r2SCAN+rVV10 run on Sr2Ag4BiSb3 (P-4m2), 121Sb Mössbauer spectrum finished: mean isomer shift against InSb = 0.33 mm/s
r2SCAN+rVV10 run on Sn4ZnSb5 (R3m, #160), 121Sb Mössbauer spectrum finished: mean isomer shift against InSb = -0.99 mm/s
r²SCAN run on MoZrSb4 (Cm, #8), 121Sb Mössbauer spectrum finished: mean isomer shift against InSb = -0.08 mm/s
r²SCAN run on KSb2O4H2Te2 (R-3, #148), 121Sb Mössbauer spectrum finished: mean isomer shift against InSb = -3.74 mm/s
r2SCAN+rVV10 run on Ba2La4Sb3N2 (I4/mmm), 121Sb Mössbauer spectrum finished: mean isomer shift against InSb = 1.40 mm/s
r²SCAN run on Pd3MgSr2Sb4 (P-4m2, #115), 121Sb Mössbauer spectrum finished: mean isomer shift against InSb = 0.37 mm/s
r²SCAN run on Pd4ScLa2Sb3 (P-4m2, #115), 121Sb Mössbauer spectrum finished: mean isomer shift against InSb = 2.02 mm/s
r²SCAN run on Sc4Sb2PSe (P2/m, #10), 121Sb Mössbauer spectrum finished: mean isomer shift against InSb = 1.34 mm/s
r2SCAN+rVV10 run on Al2CaBa2Sb4 (C2/m, #12), 121Sb Mössbauer spectrum finished: mean isomer shift against InSb = 0.89 mm/s
r2SCAN+rVV10 run on ZnSb2 (P2_1/c, #14), 121Sb Mössbauer spectrum finished: mean isomer shift against InSb = -0.23 mm/s
r2SCAN+rVV10 run on Bi2Ba3Sb4 (C2/m, #12), 121Sb Mössbauer spectrum finished: mean isomer shift against InSb = -1.95 mm/s
r2SCAN+rVV10 run on Ba2SrAl2Sb4 (C2/m), 121Sb Mössbauer spectrum finished: mean isomer shift against InSb = 0.81 mm/s
r²SCAN run on Rh4Sr2GeSb3 (P-4m2, #115), 121Sb Mössbauer spectrum finished: mean isomer shift against InSb = 1.72 mm/s
r2SCAN+rVV10 run on Ba4Sb2O (P2_1/m, #11), 121Sb Mössbauer spectrum finished: mean isomer shift against InSb = 1.07 mm/s
r²SCAN run on SrSbO3 (P2_1/c, #14), 121Sb Mössbauer spectrum finished: mean isomer shift against InSb = -2.05 mm/s
r2SCAN+rVV10 run on AuSr8Sb5 (I-4, #82), 121Sb Mössbauer spectrum finished: mean isomer shift against InSb = 1.37 mm/s
r2SCAN+rVV10 run on SmCa3Sb3 (Cc, #9), 121Sb Mössbauer spectrum finished: mean isomer shift against InSb = 1.44 mm/s
r²SCAN run on ZnRh4Sr2Sb3 (P-4m2, #115), 121Sb Mössbauer spectrum finished: mean isomer shift against InSb = 1.84 mm/s
r2SCAN+rVV10 run on AlBa3Sb3 (Cmce, #64), 121Sb Mössbauer spectrum finished: mean isomer shift against InSb = 1.04 mm/s
r²SCAN run on Sr2Pd5Sb3 (Ibam), 121Sb Mössbauer spectrum finished: mean isomer shift against InSb = 1.23 mm/s
r²SCAN run on SnZr4Sb7 (Pm, #6), 121Sb Mössbauer spectrum finished: mean isomer shift against InSb = 0.08 mm/s
r2SCAN+rVV10 run on La5SrSb6 (C2/m, #12), 121Sb Mössbauer spectrum finished: mean isomer shift against InSb = 0.87 mm/s
r2SCAN+rVV10 run on La6Sb3P2Se (C2/m, #12), 121Sb Mössbauer spectrum finished: mean isomer shift against InSb = 1.06 mm/s
r²SCAN run on Sr2Ir4ZnSb3 (P-4m2), 121Sb Mössbauer spectrum finished: mean isomer shift against InSb = 2.36 mm/s
r²SCAN run on Rh3MgLa2Sb4 (P-4m2, #115), 121Sb Mössbauer spectrum finished: mean isomer shift against InSb = 1.63 mm/s
r2SCAN+rVV10 run on SnCa2Sb4 (P-4m2, #115), 121Sb Mössbauer spectrum finished: mean isomer shift against InSb = -0.78 mm/s
r2SCAN+rVV10 run on Ca3AlSb3 (Cmce), 121Sb Mössbauer spectrum finished: mean isomer shift against InSb = 1.29 mm/s
r²SCAN run on CrTi3Sb2P6O24 (P1, #1), 121Sb Mössbauer spectrum finished: mean isomer shift against InSb = -6.97 mm/s
r²SCAN run on Ti10Sb7 (P-31m, #162), 121Sb Mössbauer spectrum finished: mean isomer shift against InSb = 1.83 mm/s
r2SCAN+rVV10 run on KSb2 (C2/m), 121Sb Mössbauer spectrum finished: mean isomer shift against InSb = -1.43 mm/s
r2SCAN+rVV10 run on AlSrLiSb2 (P3m1, #156), 121Sb Mössbauer spectrum finished: mean isomer shift against InSb = 1.35 mm/s
r2SCAN+rVV10 run on Hg2Ba5Sb4O2 (C2/m, #12), 121Sb Mössbauer spectrum finished: mean isomer shift against InSb = 0.27 mm/s